DFT results

r2SCAN+rVV10 predicts that C₂₄H₃₂Cl₁₂N₆O₂Pd₃ (space group P1̄, No. 2) has a N 2p electron count per atom (filled states) of 3.3, a centre of gravity of the occupied N 2p states with respect to the top of the valence band of -7.78 eV, a H 1s electron count per atom (filled states) of 0.6, a centre of gravity of the occupied H 1s states with respect to the top of the valence band of -7.21 eV, a Pd 4d electron count per atom (filled states) of 8.8 and a centre of gravity of the occupied Pd 4d states with respect to the top of the valence band of -1.65 eV.
r²SCAN gives Pt2AgGa2 (space group P4/mbm) a Ga 4p electron count per atom (filled states) of 2.3 and an occupied Ga 4p band center relative to the Fermi level of -4.69 eV.
r2SCAN+rVV10 predicts that Ba3Th2ZrAs6 (space group C2/m) has an As 4s electron count per atom (filled states) of 1.6, a centre of gravity of the occupied As 4s states with respect to the top of the valence band of -9.60 eV, an As 4p electron count per atom (filled states) of 4.2 and a centre of gravity of the occupied As 4p states with respect to the top of the valence band of -1.66 eV.
r²SCAN gives Ga₂Nb₂Sc (space group P4/mbm, No. 127) a Sc 3d electron count per atom (filled states) of 1.8, an occupied Sc 3d band center relative to the Fermi level of -1.21 eV, a Nb 4d electron count per atom (filled states) of 4.4, an occupied Nb 4d band center relative to the Fermi level of -1.55 eV, a Ga 4s electron count per atom (filled states) of 1.0 and an occupied Ga 4s band center relative to the Fermi level of -6.74 eV.
r²SCAN predicts that Tm₂Ba₃O₅Cl₂ (space group I4/mmm, No. 139) has a Ba 5p electron count per atom (filled states) of 5.9, a centre of gravity of the occupied Ba 5p states with respect to the top of the valence band of -11.11 eV, a Tm 5d electron count per atom (filled states) of 1.4, a centre of gravity of the occupied Tm 5d states with respect to the top of the valence band of -1.93 eV, an O 2p electron count per atom (filled states) of 5.1 and a centre of gravity of the occupied O 2p states with respect to the top of the valence band of -1.23 eV.
r²SCAN gives ordered BaGe₀.₅Si₀.₅ (space group P2₁/m, No. 11) a Si 3p electron count per atom (filled states) of 3.5 and an occupied Si 3p band center relative to the Fermi level of -2.21 eV.
r²SCAN predicts that Zn₇Ag₅Ca (space group Imm2, No. 44) has an Ag 4d electron count per atom (filled states) of 9.9, an occupied Ag 4d band center relative to the Fermi level of -5.32 eV, a Zn 3d electron count per atom (filled states) of 10 and an occupied Zn 3d band center relative to the Fermi level of -7.57 eV.
r²SCAN predicts that Zn₃RuLa₂ (space group R3̄m, No. 166) has a La 5d electron count per atom (filled states) of 2.7, an occupied La 5d band center relative to the Fermi level of -2.07 eV, a La 4f electron count per atom (filled states) of 0.2, an occupied La 4f band center relative to the Fermi level of -1.29 eV, a Ru 4d electron count per atom (filled states) of 7.6 and an occupied Ru 4d band center relative to the Fermi level of -1.82 eV.